Simulation summary

According to B2GP-PLYP-D3(BJ)//ωB97X-D3(BJ), the F-loss channel forming MoOF⁻ in DEA to gaseous MoOF₂ (remark: not checked against measurements) has a thermochemical threshold energy at 0 K of 4.26 eV. According to rev-vdW-DF2, the reaction Mo((CH3)3CN)2(N(CH3)2)2* → Mo((CH3)3CN)2(N(CH3)2)* + N(CH3)2* on Mo(110) has a Mo-N distance in the transition state (breaking bond) of 2.81 Å, a magnitude of the transition state's imaginary frequency (rigid slab) of 241 cm-1, a net Bader charge on the adsorbate in the transition state of -1.68 e and a zero-point correction to the forward barrier of -0.03 eV. At the ωB97M-V//ωB97X-D3(BJ) level, the reaction TiF(NH₂)(g) + e⁻ → Ti(NH₂)⁺(g) + F(g) + 2e⁻ (remark: not checked against measurements) shows a thermochemical threshold energy at 0 K of 12.63 eV. According to r²SCAN molecular dynamics, one impact of a neutral 15 eV Ar atom on monolayer MoS₂ (incident along the normal, aimed at a point 0.1 Å from the highest atom, which is S, on a line that passes 0.10 Å from S at the top and 1.73 Å from Mo 1.6 Å below the top, slab at 0 K, depths below the host's highest atom, negative above it) (remark: one trajectory, not a mean) has a depth of the projectile (at 1.3 fs) of -3.74 Å, a depth of the projectile (at 8.9 fs) of -3.09 Å, a depth of the projectile (at 16.7 fs) of -2.44 Å, a depth of the projectile (at 25.1 fs) of -1.80 Å, a depth of the projectile (at 29.4 fs) of -1.56 Å and a depth of the projectile (at 56.8 fs) of -1.26 Å. At the transition-state theory on r²SCAN+rVV10 level, the reaction O-H* + MoCl5 → O-MoCl4* + HCl at a full inhibitor layer of acetylacetone (enol) (bound by Hacac + OH* → C5H7O2* + H2O; 3.6 per nm²), less one molecule per cell, on amorphous Al₂O₃ with 7.2 OH/nm² (1.11 nm² supercell, gas pressure 10 Pa) (remark: not checked against measurements; from a constrained structure, not a true saddle; one patch of a glass that a learned potential made; the slab has a lower form; the top may be a constrained point on the way into the layer; with estimated vibrations) shows a Arrhenius activation energy of the reaction from the adsorbed state (400 °C) of 0.41 eV, a log10 of the prefactor of the reaction from the adsorbed state in s⁻¹ (400 °C) of 10.3, a log10 of the rate constant of the reaction from the adsorbed state in s⁻¹ (400 °C) of 7.3 and a log10 of the reaction probability per collision (400 °C) of -4.8. According to ωB97M-V without VV10//ωB97X-D3(BJ), gaseous Al(vinyl)2 (name: divinylaluminium) (remark: not checked against measurements) has a mean static electronic polarizability of 13.6 Å³. According to CCSD(T)//ωB97X-D3(BJ), the loss of I⁻ from C₂H₅I on gas-phase electron attachment to leave neutral C₂H₅ (parent molecule: iodoethane) (remark: not checked against measurements) has a thermochemical threshold energy at 0 K of -0.63 eV. At the r²SCAN on HSE06 geometries level, Sn on Zn's site next to a vacancy of Zn in wurtzite ZnO in P63mc (charge +2, spin 1, about Cs symmetry, nucleus: Zn with 4 O at 1.94 to 2.01 Å, 2.01 Å from the atom with the most spin, mean of 2 alike) shows a quadrupole coupling eQVzz/h of ⁶⁷Zn of 15.0 MHz and a net spin on the atom (in its Voronoi cell) of 0.015 electrons.